Simulation summary

SiH3CH3* → CH3* + SiH3* on NiSi2(111) with Si termination and a CH2CHCH2 precoverage of 5.2 per nm² (surface cell area 1.15 nm²) was studied in harmonic transition-state theory on optB88-vdW//rev-vdW-DF2 (remark: the same calculation in rev-vdW-DF2 missed its lab check on clean surfaces' barriers; the layer has a lower arrangement that the search missed; the barrier may be too high, as the path starts above the reactants' lowest state; the layer rearranges into a higher form than its reference, and a lower one may exist; the search may have missed a lower arrangement of the layer), where its log10 of the reaction probability per collision from the gas (300 °C, if the layer doesn't block it) equals -31.7. The band of the O-H stretch of hydrogen-bonded OH bonded to two Zn (one mode per cell) at the reacting site before the step O-H* + O-SiH2(NHtBu)* → (O)2SiH2* + tBuNH2 (earlier: SiH2(NHtBu)2 binds at O-H and loses NHtBu as tBuNH2) on amorphous InGaZnO4 with a surface OH density of 6.9 nm⁻² (cell area 1.2 nm²) was studied in DFT (PBEsol) (remark: not checked against measurements; one small patch, and a learned potential made the glass; rough, from few k-points), where its infrared intensity (per cell, summed over both in-plane directions) equals 500 km/mol. An O atom (bonded to 3 In and 1 Ga; 1.53 Å from the defect) at an O vacancy (charge +2; the missing O was bonded to 2 In, 1 Ga and 1 Zn; nearest metals Ga at 2.0 Å, In at 2.1 Å, Zn at 2.2 Å, In at 2.2 Å and In at 3.4 Å) in non-crystalline In–Ga–Zn oxide with [In]:[Ga]:[Zn] = 3:2:1 was studied in HSE06 on r2SCAN geometries (remark: such values missed their lab check; a learned potential made the glass), where its quadrupole coupling C_Q of ¹⁷O equals -4.99 MHz. Within RPBE + harmonic transition-state theory on rescaled rev-vdW-DF2 geometries and vibrations, subsurface O migration toward the Si-terminated (112) surface of tetragonal-phase WSi2 (θ_O = 4.8 nm⁻² (4 atoms/cell), least-bound atom, IS: lowest minimum at depth 2.15–4.3 Å, FS: lowest subsurface minimum at depth ≤ 2.15 Å, rest of the adlayer still adsorbed) (remark: not checked against measurements; a lower route may have been missed) is found to have a log10 of the rate constant in s⁻¹ (200 °C) of 5.6, a log10 of the rate constant in s⁻¹ (300 °C) of 7.0 and a log10 of the rate constant in s⁻¹ (400 °C) of 7.9. Ta diffusion along the Σ5 (001) twist grain boundary in fcc Rh was studied in RPBE (remark: the same calculation in r2SCAN missed its lab check; may depend on the cell's width), where its activation energy in the easiest direction minus the bulk's equals -1.65 eV and its activation energy in the easiest direction minus the bulk's, plus the segregation energy equals -1.82 eV. A Co atom occupying a Sn lattice site in rutile SnO2 (charge 0, spin 1/2, about D2h symmetry, nucleus: Co with 6 O at 1.91 to 1.93 Å, part of the defect and with the most spin) was studied in PBEsol on HSE06 geometries, where its net spin on the atom (in its Voronoi cell) equals 0.757 electrons. Within PBEsol on HSE06 geometries, a Hg atom occupying a Si lattice site in zinc-blende SiGe (an ordered alloy, charge -1, spin 1/2, about Cs symmetry, nucleus: Ge with 3 Si at 2.37 to 2.38 Å and 1 Hg at 2.63 Å, with the most spin) (remark: sensitive to the k-mesh) is found to have a net spin on the atom (in its Voronoi cell) of 0.194 electrons. Within HSE06 hybrid DFT, P on Ge's site next to Sn on Ge's site in diamond-cubic Ge (space group Fd-3m) (in its lowest form at each charge) is found to have a relaxation volume (charge +1, Fermi level at the valence band top) of 7.0 Å³, a relaxation volume (charge +1, Fermi level at the conduction band bottom) of 15.1 Å³, a slope of the formation energy with tensile biaxial strain in the (001) plane (charge +1, Fermi level at the valence band top) of -41 meV/% and a slope of the formation energy with tensile strain under uniaxial stress along [110] (charge +1, Fermi level at the valence band top) of -20 meV/%. H loss from SiH2Cl2* to give SiHCl2* and H* on the Si-terminated (110) facet of Mo3Si already carrying 8.9 Cl adatoms per nm² (surface cell area 1.35 nm²) was studied in harmonic transition-state theory on RPBE//rev-vdW-DF2 (remark: it may split as it lands; the barrier may be too low, as DFT didn't follow the whole path; the reactant is unbound in this method, so this means little), where its log10 of the forward rate constant in s⁻¹ (200 °C) equals -21.3, its log10 of the forward rate constant in s⁻¹ (300 °C) equals -15.7 and its log10 of the forward rate constant in s⁻¹ (400 °C) equals -11.8. An O atom (bonded to 3 In and 1 Zn; 3.33 Å from the defect) at interstitial H (charge -1; as H on metal; nearest metals In at 1.7 Å, Zn at 2.2 Å, Ga at 3.0 Å, In at 3.1 Å and In at 3.5 Å) in amorphous In-Ga-Zn oxide (In:Ga:Zn = 10:1:1) was studied in r2SCAN meta-GGA (remark: such values missed their lab check; a learned potential made the glass; usually not the lowest form at this charge; includes a lasting rearrangement of the glass), where its quadrupole coupling C_Q of ¹⁷O equals 2.42 MHz and its field-gradient asymmetry η equals 0.24. Within CCSD(T)//ωB97X-D3(BJ), the gas-phase dissociative ionization e⁻ + GaMe(NHtBu) → GaMe + NHtBu⁺ (rearranged) + 2 e⁻ (remark: not checked against measurements) is found to have a thermochemical threshold energy at 0 K of 6.95 eV. Within r2SCAN ΔSCF on r2SCAN+rVV10 geometries, a C atom (bonded to 3 H and O) of intact adsorbed Hf(MeCp)2Me(OMe) on bare Mo(110) (coverage 0.65 per nm²) (remark: not checked against measurements; partly dissociated, with a bond stretched by over 18%; at best metastable, as a reacted form is lower) is found to have a core-level C 1s binding-energy shift (relative to C bonded to 3 H and O in gaseous Hf(MeCp)2Me(OMe), after adding the adsorbate-free surface's work function) of -0.60 eV, an initial-state part of the C 1s shift (relative to C bonded to 3 H and O in gaseous Hf(MeCp)2Me(OMe), after adding the adsorbate-free surface's work function) of 1.79 eV and a final-state (screening) part of the C 1s shift (relative to C bonded to 3 H and O in gaseous Hf(MeCp)2Me(OMe), after adding the adsorbate-free surface's work function) of -2.39 eV. Within B2GP-PLYP-D3(BJ)//ωB97X-D3(BJ), the gas-phase dissociative ionization e⁻ + Ru(CO)(tBu-dad) → Ru(CO) + tBu-dad⁺ + 2 e⁻ (tBu-dad: 1,4-di-tert-butyl-1,4-diazabutadiene) (remark: not checked against measurements; a ground state's spin is unsure) is found to have a thermochemical threshold energy at 0 K of 11.58 eV. Within PBEsol ΔSCF on r2SCAN+rVV10 geometries, a C atom (in C4H10AlO; bonded to 3 H and Al) of the adsorbed product of the step O-H* + AlMe2(OiPr) → O-AlMe(OiPr)* + CH4 on hydroxylated anatase TiO2 (001) facet with 4.7 singly coordinated OH groups per nm² (surface concentration Γ = 0.78 nm⁻²) (remark: not checked against measurements; the real surface's full reconstruction is left out; the product may have lower forms) is found to have a core-level C 1s binding-energy shift (relative to C bonded to 3 H and Al in gaseous AlMe2(OiPr)) of -0.96 eV. the second transition state in the aqueous oxidation of the Si-H bond of Si(OSiH3)3-H (a cluster model of silicon's native oxide) by H2SO5 (3 further explicit waters, etchant at 1 mol/L, its parts already together, multistep oxidation; at this point: H-O forms, Si-H breaks, O-O breaks and 2 H transfers) was studied in B3LYP-D4/C-PCM, where its Si-H distance (bond to the leaving group) equals 1.553 Å and its magnitude of the imaginary frequency equals 473 cm-1. thermal ALD of ruthenium films on Ru(10-11) from the cyclohexadiene complex Ru(chd)(CO)3 with H2O as the second reactant (doses: 10 Pa for 2 s then 100 Pa for 10 s, with 5 s purges, chd: 1,3-cyclohexadiene) was studied in a mean-field microkinetic model on optB88-vdW//rev-vdW-DF2 (worse than guessing on published processes) (remark: this model missed its lab check; the precursor already loosens a ligand as it lands; the model has no sink for the precursor's carbon, so any that stays limits growth; no sign that the precursor is stable), where its highest temperature of the ALD window (scanned from 50 to 400 °C) equals 75 °C.